DFT results

Within LDA+U, ordered Mg₀.₅Zn₀.₅O [P4/mmm] (-1.5% biaxial strain parallel to (001)) is found to have an energy relative to the unstrained cell of 5.001 meV/atom and a mean in-plane stress, positive in tension of -5.600 GPa.
HfZr₄V₂N₇ [Cm] (+1% biaxial strain parallel to (001)) was studied in PET-MAD-S 1.6 (machine-learned potential), where its energy relative to the unstrained cell equals 3.091 meV/atom and its mean in-plane stress, positive in tension equals 4.378 GPa.
Within MACE-MPA-0 (machine-learned potential), NbReGe₂Si₂ [Cm] (+1% biaxial strain parallel to (001)) is found to have an energy relative to the unstrained cell of 2.847 meV/atom and a mean in-plane stress, positive in tension of 3.064 GPa.
In₃Ga₂AlP₆ [Cm] (-1% [100] uniaxial strain) was studied in GFN1-xTB (tight binding), where its energy relative to the unstrained cell equals 0.773 meV/atom and its uniaxial stress, positive in tension equals -1.035 GPa.
Within GFN1-xTB (tight binding), SnSi3 [Fmm2] (-1.5% biaxial strain in the (010) plane) is found to have an energy relative to the unstrained cell of 3.846 meV/atom and a mean in-plane stress, positive in tension of -1.615 GPa.
ordered In₀.₇₅Ga₀.₂₅Te [I422] (-1.5% biaxial strain parallel to (110)) was studied in PBEsol, where its energy relative to the unstrained cell equals 3.125 meV/atom and its mean in-plane stress, positive in tension equals -1.145 GPa.
Within SevenNet-l3i5 (machine-learned potential), MgAg [R-3m] (-1.5% biaxial strain in the (0001) plane) is found to have an energy relative to the unstrained cell of 2.152 meV/atom and a mean in-plane stress, positive in tension of -1.251 GPa.
Cs₂AgGaCl₆ [P3̄m1] (+1.6% [0001] uniaxial strain) was studied in SevenNet-l3i5+D3(BJ) (machine-learned potential), where its energy relative to the unstrained cell equals 0.784 meV/atom and its uniaxial stress, positive in tension equals 0.538 GPa.
Within rigid-ion Morse (force field), ScAlO₃ perovskite (-0.75% biaxial strain parallel to (010)) is found to have an energy relative to the unstrained cell of 1.433 meV/atom and a mean in-plane stress, positive in tension of -3.269 GPa.
Li5TaO5 [C2/m] (+1.6% uniaxial strain along [100], other dimensions held) was studied in PBE, where its energy relative to the unstrained cell equals 0.996 meV/atom and its uniaxial stress, positive in tension equals 2.503 GPa.
Within SevenNet-0 (machine-learned potential), ordered TiGe₀.₂₅Si₁.₇₅ [C2] (applied [001]–[010] shear of +1.2%) is found to have an energy relative to the unstrained cell of 0.286 meV/atom and a shear stress of 0.526 GPa.
Sn2S3Se [Imm2] (+1.5% biaxial strain in the (001) plane, other dimensions held) was studied in PBE+D3(BJ), where its energy relative to the unstrained cell equals 3.058 meV/atom and its mean in-plane stress, positive in tension equals 1.296 GPa.
Within MACE-MPA-0+D3(BJ) (machine-learned potential), ordered Sc₀.₄In₀.₂Al₀.₄N [I4/mmm] (+2% [001] uniaxial strain) is found to have an energy relative to the unstrained cell of 3.826 meV/atom and a uniaxial stress, positive in tension of 5.430 GPa.
Zr2Fe2AsI [R3m] (+3.6% shear strain between [1-100] and [0001]) was studied in PBE, where its energy relative to the unstrained cell equals 5.769 meV/atom and its shear stress equals 2.881 GPa.
K₄CdP₂ [R3̄m] (-0.8% [112̄0] uniaxial strain) was studied in r2SCAN, where its energy relative to the unstrained cell equals 0.186 meV/atom and its uniaxial stress, positive in tension equals -0.210 GPa.
rutile TiO₂ ((001)-plane biaxial strain: +2.4%, cell clamped out of plane) was studied in GFN1-xTB (tight binding), where its energy relative to the unstrained cell equals 9.043 meV/atom and its mean in-plane stress, positive in tension equals 6.014 GPa.
InGaSe2 [I222] (-2% biaxial strain in the (001) plane) was studied in PET-MAD-S 1.6 (machine-learned potential), where its energy relative to the unstrained cell equals 4.383 meV/atom and its mean in-plane stress, positive in tension equals -1.397 GPa.
Within PBE, ordered PbS₀.₅Se₀.₅ [R3̄m] ((0001)-plane biaxial strain: +1.5%, cell clamped out of plane) is found to have an energy relative to the unstrained cell of 4.705 meV/atom and a mean in-plane stress, positive in tension of 1.576 GPa.
Within vdW-DF, TaMo₃S₈ [Imm2] (+1% [001] uniaxial strain) is found to have an energy relative to the unstrained cell of 1.017 meV/atom and a uniaxial stress, positive in tension of 1.618 GPa.
Within PET-OMat-S (machine-learned potential), greenockite (CdS) ((0001)-plane biaxial strain: -2.4%, cell clamped out of plane) is found to have an energy relative to the unstrained cell of 12.03 meV/atom and a mean in-plane stress, positive in tension of -3.198 GPa.
Pt3In2 [P63/mmc] (-0.75% uniaxial strain along [0001]) was studied in LAK, where its energy relative to the unstrained cell equals 0.448 meV/atom and its uniaxial stress, positive in tension equals -0.600 GPa.
Within rev-vdW-DF2, TiMo₃S₈ [P6̄m2] ((0001)-plane biaxial strain: -3%, cell clamped out of plane) is found to have an energy relative to the unstrained cell of 28.28 meV/atom and a mean in-plane stress, positive in tension of -8.799 GPa.
Within PBEsol, Co₄Al₃Si [R3] ((0001)-plane biaxial strain: +1.6%, cell clamped out of plane) (remark: doubtful) is found to have an energy relative to the unstrained cell of 7.582 meV/atom and a mean in-plane stress, positive in tension of 6.386 GPa.
Within MACE-MPA-0 (machine-learned potential), ordered Cd₀.₂Zn₀.₈Se [I4̄m2] (-1% [001] uniaxial strain) is found to have an energy relative to the unstrained cell of 0.285 meV/atom and a uniaxial stress, positive in tension of -0.359 GPa.